Calculated properties

formula  system  method  remark  ²H quadrupole coupling constant C_Q [MHz]  electric field gradient asymmetry parameter
amorphous oxide with a metal composition of In:Ga:Zn = 1:4:1  H atom (neighbours Ga at 1.57 Å (which has 4 O); nearest O at 2.34 and 2.44 Å) at interstitial H (charge -1; as H on metal; nearest metals Ga at 1.6 Å, Zn at 2.4 Å, Ga at 2.8 Å, Zn at 2.9 Å and Ga at 3.0 Å)  LAK on r2SCAN geometries  such values missed their lab check, which had only other elements; a learned potential made the glass; usually not the lowest form at this charge  0.071  0.05
amorphous In-Zn oxide (In:Zn = 1:3)  H atom (of a hydroxyl; nearest O at 1.005 and 1.66 Å; its O has Zn at 2.04 Å (which has 4 O), Zn at 2.05 Å (4 O), In at 2.21 Å (6 O)) at interstitial H (charge +1; as a hydroxyl; nearest metals Zn at 2.3 Å, Zn at 2.4 Å, In at 2.7 Å, Zn at 2.9 Å and Zn at 3.2 Å)  LAK on r2SCAN geometries  such values missed their lab check, which had only other elements; a learned potential made the glass; includes a lasting rearrangement of the glass  0.183  0.04
non-crystalline InGaZnO4  H atom (of a hydroxyl; nearest O at 0.995 and 1.65 Å; its O has In at 2.10 Å (which has 6 O), In at 2.14 Å (5 O)) at interstitial H (charge +1; as a hydroxyl; nearest metals Zn at 2.6 Å, In at 2.6 Å, Ga at 2.6 Å, In at 2.7 Å and Zn at 2.8 Å)  LAK on r2SCAN geometries  such values missed their lab check, which had only other elements; a learned potential made the glass; includes a lasting rearrangement of the glass  0.198  0.11
amorphous oxide with a metal composition of In:Ga:Zn = 10:1:1  H atom (neighbours In at 1.74 Å (which has 4 O), In at 1.96 Å (6 O); nearest O at 2.51 and 2.53 Å) at interstitial H (charge -1; as H on metal; nearest metals In at 1.7 Å, In at 2.0 Å, In at 3.1 Å, In at 3.5 Å and Ga at 3.7 Å)  HSE06 on r2SCAN geometries  such values missed their lab check, which had only other elements; a learned potential made the glass; usually not the lowest form at this charge  0.087  0.12